Calculated properties

With DFT (r2SCAN), we obtain for AlBAs$_{2}$ in R3m, rhombohedral (uniaxial [1$\bar{1}$00] strain of -3%) a volume of 18.0 Å³/atom.
With MACE-MPA-0 (machine-learned potential), we obtain for FePt$_{4}$ in I4/m, tetragonal a formation energy of -0.16 eV/atom.